Computed values

strained cells' stresses (r2SCAN) run on Cd2MgSSe2 (Cmc2_1) finished: longitudinal modulus, as AMSET was given it = 76 GPa
strained cells' stresses (r2SCAN+rVV10) run on AsCd2P3Sn2 (C2) finished: longitudinal modulus, as AMSET was given it = 104 GPa
strained cells' stresses (r2SCAN) run on delafossite CuGaO2 (R-3m) finished: longitudinal modulus, as AMSET was given it = 263 GPa
strained cells' stresses (r2SCAN) run on Ga3InSe4 (P6_3mc) finished: longitudinal modulus, as AMSET was given it = 40 GPa
strained cells' stresses (r2SCAN) run on Al2Se3 (Cc) finished: longitudinal modulus, as AMSET was given it = 63 GPa
strained cells' stresses (r2SCAN+rVV10) run on Cu2Te4Tl2Zr (C222) finished: longitudinal modulus, as AMSET was given it = 51 GPa
strained cells' stresses (r2SCAN+rVV10) run on Cu2Ga2STe3 (C2) finished: longitudinal modulus, as AMSET was given it = 104 GPa
strained cells' stresses (r2SCAN+rVV10) run on sulvanite-type Cu3NbSe4 finished: longitudinal modulus, as AMSET was given it = 77 GPa
strained cells' stresses (r2SCAN+rVV10) run on cubic CdSe (F-43m) finished: longitudinal modulus, as AMSET was given it = 73 GPa
strained cells' stresses (r2SCAN+rVV10) run on PSb3Sn2Zn2 (C2), temperature: 900, bands: hse06, carriers: electrons, doping: 19 finished: longitudinal modulus, as AMSET was given it = 96 GPa
strained cells' stresses (r2SCAN+rVV10) run on InNa5S4 (P2_1/m) finished: longitudinal modulus, as AMSET was given it = 46 GPa
strained cells' stresses (r2SCAN) run on As4BeGe2Mg (I-4), temperature: 900, bands: hse06, carriers: electrons, doping: 19 finished: longitudinal modulus, as AMSET was given it = 120 GPa